crystal & symmetry & case & functional & remark & result \\
\hline
GaB₂P₂Sb & #156 & - & BEEF-vdW & - & volume 17.1 Å³ per atom \\
CH₂N₄ & #1 & - & vdW-DF3-opt1 & - & lowest optical phonon at the zone centre (negative if imaginary) 139.5 cm⁻¹ \\
L12 NbRu₃ & #221 & -1% axial strain in the [001] direction & LDA & without LO-TO splitting & highest zone-center phonon 216 cm⁻¹ \\
CoNi₃Mn₂ & #156 & - & HSEsol & doubtful: the cell isn't fully relaxed & density of states within about 0.2 eV of the Fermi level 0.361 states/eV per atom; spin polarisation near the Fermi level -39.30 %; largest spin moment on one atom 3.989 μB \\
AlB2-type zirconium diboride & - & -2.4% axial strain in the [1-100] direction & SevenNet-l3i5 (machine-learned potential) & - & energy relative to the unstrained cell 7.354 meV/atom; uniaxial stress, positive in tension -9.537 GPa \\
Ta₂NbWGe₂Si₆ & #107 & - & HSE06 & - & volume 14.6 Å³ per atom \\
ordered Mg₀.₆Zn₀.₂Cd₀.₂ & #44 & at 1 GPa & PET-OMat-S (machine-learned potential) & without LO-TO splitting & highest zone-center phonon 277 cm⁻¹ \\
Ba₃Ca₄O₇ & #71 & - & optB88-vdW & - & electron effective mass 0.70 electron masses \\
Ti₂SSeTe₂ & #156 & (0001) in-plane biaxial strain of -1.2% & r2SCAN+rVV10 & - & lowest optical phonon at the zone centre (negative if imaginary) 23.58 cm⁻¹ \\
BaCdCu₂O₄ & #65 & - & HSE06 & - & formation energy -1.01 eV per atom \\
YZrF₆ & #225 & - & PBEsol & - & lowest optical phonon at the zone centre (negative if imaginary) 59.26 cm⁻¹ \\
Co₃Si & #221 & (111) in-plane biaxial strain of +1.5% & PBEsol+DMFT & - & largest lasting moment of a d shell in the paramagnet 0.472 μB; largest instantaneous moment of a d shell 1.491 μB; mass enhancement of the quasiparticles 1.821 \\
ScCu2Al3 & P6/mmm & - & PBEsol & - & bulk modulus 110 GPa \\
ordered In₀.₂Ga₀.₈Sb & #44 & - & HSE06 & - & volume 30.1 Å³ per atom \\
Ba₂MgF₆ & #164 & - & SevenNet-0+D3(BJ) (machine-learned potential) & - & shear modulus (Hill average) 32.38 GPa; Young's modulus (Hill average) 84.29 GPa; elastic constant C11 112.1 GPa; elastic constant C12 42.04 GPa; elastic constant C13 54.81 GPa; elastic constant C33 111.3 GPa \\
Zr₃Rh₂In₃ & #189 & - & PET-OMAD-S (machine-learned potential) & without LO-TO splitting & highest zone-center phonon 195 cm⁻¹ \\
indium niobate (InNbO₄) & #13 & at 8 GPa & DD-RSH-CAM & - & calculated band gap 6.25 eV \\
WRh & #51 & - & PBEsol & - & volume 14.4 Å³ per atom \\
Al4NAs3 & Amm2 & +3% biaxial strain in the (010) plane, other dimensions held & vdW-DF-cx & doubtful: the average over energy may be far from the value at the Fermi level itself, and can even change the other way & density of states within about 0.2 eV of the Fermi level 0.122 states/eV per atom \\
Mg₂SnGeO₆ & #146 & - & r2SCAN & - & volume 10.5 Å³ per atom \\
YAgGe & #186 & - & MACE-MPA-0 (machine-learned potential) & - & lowest optical phonon at the zone centre (negative if imaginary) 89.67 cm⁻¹ \\
Al₄GeO₈ & #12 & +2% strain along [100], no Poisson relaxation & r2SCAN & - & calculated band gap 4.67 eV \\
Ti2TaN3 & Immm & - & r2SCAN & - & formation energy -1.66 eV per atom \\
SrCaMgAsP & Cmc21 & - & optB88-vdW & - & volume 25.5 Å³ per atom \\